First-principles data

We ran DFT (r2SCAN) on Mn$_{2}$FeCrO$_{6}$ (manganese iron chromium oxide) (R3, rhombohedral) and found that its net magnetization is 0.0 μB per atom.
We ran DFT (PBEsol) on LaRh$_{3}$B$_{2}$ (lanthanum rhodium boride) (P6/mmm, hexagonal) and found that its net magnetization is 0.0 μB per atom.